Simulation summary

trigonal Mg3O2Te (P-3m1) by revTPSS → ΔH_f -1.70 eV atom⁻¹
monoclinic Al4PAs2Sb (Pm), -2.25% biaxial strain parallel to (010) by PET-OMAD-S (machine-learned potential) → minimum optical phonon frequency ω_min at the Γ point (imaginary modes negative) 50.71 cm⁻¹
trigonal Sr3Al3Si2TaO14 (P321) by SevenNet-l3i5+D3(BJ) (machine-learned potential) → B_0 104 GPa
trigonal In2AlAsSb2 (P3m1), at p = 2 GPa by SevenNet-l3i5+D3(BJ) (machine-learned potential) (remark: without LO-TO splitting) → top zone-centre optical mode 359 cm⁻¹